PrKSiS4 [P2_1, no. 4] was studied in r2SCAN meta-GGA, where its mass per unit volume equals 3.06 g/cm^3 and its energy relative to competing phases equals -54 meV/atom. In experiments on PrKSiS4 (monoclinic), the density is 3.161 g/cm³ (single crystal, X-ray density).
Within r²SCAN+rVV10, SrPd3O4 [Pm-3n] is found to have a mass per unit volume of 7.91 g/cm^3, an energy relative to competing phases of -98 meV/atom, a cohesion energy of 4.68 eV atom⁻¹ and a total DOS at the Fermi energy of 0.13 per eV per atom.
ScCuBaS3 [Cmcm, no. 63] was studied in r2SCAN meta-GGA, where its mass per unit volume equals 4.43 g/cm^3, its energy relative to competing phases equals -67 meV/atom and its cohesion energy equals 5.03 eV atom⁻¹.
La3Si2 [P4/mbm] was studied in DFT (PBEsol), where its mass per unit volume equals 5.87 g/cm^3, its energy relative to competing phases equals 13 meV/atom and its total DOS at the Fermi energy equals 1.28 per eV per atom. When La3Si2 (P4/mbm) is measured, the density is 5.633 g/cm³ (X-ray).
WV2O8 [Cm, no. 8] was studied in r²SCAN+U, where its mass per unit volume equals 4.82 g/cm^3 and its energy relative to competing phases equals 21 meV/atom.
BeCu2I4 [I-42m, no. 121] was studied in r²SCAN+rVV10, where its mass per unit volume equals 5.31 g/cm^3, its energy relative to competing phases equals 15 meV/atom and its cohesion energy equals 2.94 eV atom⁻¹.
Within r2SCAN meta-GGA, TaAl5N6 [C2/m, no. 12] is found to have a mass per unit volume of 6.25 g/cm^3, an energy relative to competing phases of 453 meV/atom, a cohesion energy of 5.69 eV atom⁻¹ and a total DOS at the Fermi energy of 0.18 per eV per atom.
NbYGe [P4/nmm, no. 129] was studied in r2SCAN meta-GGA, where its mass per unit volume equals 6.62 g/cm^3, its energy relative to competing phases equals -37 meV/atom, its cohesion energy equals 5.56 eV atom⁻¹ and its total DOS at the Fermi energy equals 0.33 per eV per atom.
Within r2SCAN meta-GGA, Pd5MnH4 [Cmmm, no. 65] is found to have a mass per unit volume of 9.80 g/cm^3, an energy relative to competing phases of 15 meV/atom, a cohesion energy of 3.50 eV atom⁻¹ and a total DOS at the Fermi energy of 0.16 per eV per atom.
Within r²SCAN+U, Mo2V4O13 [P1, no. 1] is found to have a mass per unit volume of 4.25 g/cm^3 and an energy relative to competing phases of 101 meV/atom.
ZrAsS [Immm, no. 71] was studied in HSE06+D3, where its mass per unit volume equals 6.05 g/cm^3 and its energy relative to competing phases equals -74 meV/atom.
Ir7Sc4Si6 [Im-3m, no. 229] was studied in r2SCAN meta-GGA, where its mass per unit volume equals 10.90 g/cm^3, its energy relative to competing phases equals -29 meV/atom, its cohesion energy equals 6.64 eV atom⁻¹ and its total DOS at the Fermi energy equals 0.37 per eV per atom.
wurtzite GaP [P63mc] was studied in r2SCAN meta-GGA, where its mass per unit volume equals 4.13 g/cm^3, its energy relative to competing phases equals 10 meV/atom and its cohesion energy equals 3.63 eV atom⁻¹. In experiments on GaP (F-43m), the cohesive energy is 165.8 kcal/mol. In experiments on GaP (zincblende, F-43m), the density is 4138 kg/m³ (298 K).
V9Sc7O24 [P1, no. 1] was studied in r²SCAN+U, where its mass per unit volume equals 4.35 g/cm^3 and its energy relative to competing phases equals 13 meV/atom.
Within r²SCAN+rVV10, Sn3PdSr [I4mm, no. 107] is found to have a mass per unit volume of 7.04 g/cm^3, an energy relative to competing phases of -22 meV/atom, a cohesion energy of 3.98 eV atom⁻¹ and a total DOS at the Fermi energy of 0.36 per eV per atom.
PtMnF6 [R-3, no. 148] was studied in r²SCAN+U, where its mass per unit volume equals 5.71 g/cm^3 and its energy relative to competing phases equals -39 meV/atom. As measured, it has a density of 5.64 g/cm³ (LiSbF6 type, powder).